First-principles data

r²SCAN+D3(BJ) gives zirconium titanium selenide (ZrTi3Se8) in R-3m, #166 a theoretical band gap of 0.00 eV.
hybrid DFT (HSE06) predicts that the (110) surface plane of CoAg3Zn4 intermetallic in P4/mmm, #123 (6.0 Å thick film) has a theoretical band gap of 0.00 eV.
hybrid DFT (HSE06) gives a film with its surfaces parallel to the (11-20) planes of InAl2NAs2 (≈8-Å-thick layer with the outermost As substituted by P, indices in the ordered crystal's lattice basis) (remark: doubtful: the k-points may have missed a band edge, or a crossing of bands) a theoretical band gap of 1.65 eV.
hybrid DFT (HSE06) gives the (11-20) surface plane of Ge5Si4C in R3m, #160 (3.8 Å thick film) a theoretical band gap of 0.41 eV.
PBEsol+DMFT predicts that the (10-11) surface plane of Ta12Cr intermetallic in R-3m, #166 (9.2 Å thick film) has a theoretical band gap of 0.00 eV.
DFT (r2SCAN) predicts that the (11-20) surface of KMnVF6 in P312 (5.5 Å film) (remark: doubtful) has a theoretical band gap of 1.81 eV.
hybrid DFT (HSE06) gives the (010) surface plane of magnesium zinc sulfide (MgZnS2) in Pnma, #62 (3.7 Å thick film) (remark: doubtful: the cells may differ in a second way, such as a distortion that only some of them made, so their differences needn't come from the stated change) a theoretical band gap of 4.35 eV.
hybrid DFT (HSE06) predicts that the (100) surface plane of strontium copper oxide (Sr2Cu3O5) in Cmmm, #65 (7.8 Å thick film) has a theoretical band gap of 0.00 eV.
hybrid DFT (HSE06) gives the (10-11) surface of Mg2In3 in R-3m (11.5 Å film) a theoretical band gap of 0.00 eV.
hybrid DFT (HSE06) gives the (11-20) surface plane of AuCuSn2 intermetallic in R-3, #148 (3.7 Å thick film) a theoretical band gap of 0.00 eV.
HISS predicts that the (100) surface plane of Pd4Sn intermetallic in Fdd2, #43 (9.6 Å thick film) has a theoretical band gap of 0.00 eV.
HISS predicts that a 2D form of Ge6SnSe8 in R-3, #148 (number of layers: 2) has a theoretical band gap of 1.24 eV.
r²SCAN+SOC predicts that ScPt3Al2 intermetallic in P63/mmc, #194 has a theoretical band gap of 0.00 eV.
hybrid DFT (HSE06) gives CdIn2SnAs2P2 in Fmm2, #42 a theoretical band gap of 0.79 eV.
r²SCAN+rVV10 gives the (110) surface plane of MgScIrNi intermetallic in F-43m, #216 (4.4 Å thick film) a theoretical band gap of 0.00 eV.
r²SCAN+SOC gives the (111) surface plane of Rh3Ga intermetallic in Pm-3m, #221 (10.9 Å thick film) a theoretical band gap of 0.00 eV.
vdW-DF2 predicts that RuCo5Cu2 intermetallic in Immm, #71 has a theoretical band gap of 0.00 eV.
hybrid DFT (HSE06) gives Cu2CdGeS3Se in Cm, #8 a theoretical band gap of 1.46 eV.
hybrid DFT (HSE06) predicts that the (100) surface of GaI2 in C2 (16.5 Å film) has a theoretical band gap of 3.39 eV.
DFT (LDA) gives a sheet of VPtSe3Te in Pm (1 layer) a theoretical band gap of 0.00 eV.
TASK predicts that a 2D form of Li2H6PtO6 in P-3, #147 (1-layer slab) has a theoretical band gap of 3.94 eV.
HSE03 predicts that lithium ruthenium oxide (Li5RuO4) in C2/m, #12 has a theoretical band gap of 2.41 eV.
DFT (r2SCAN) gives the (100) surface plane of Ta6VFe intermetallic in I4/mmm, #139 (11.2 Å thick film) a theoretical band gap of 0.00 eV.
PBEsol+DMFT predicts that Rb2LiCrI6 in P-3m1 has a theoretical band gap of 1.49 eV.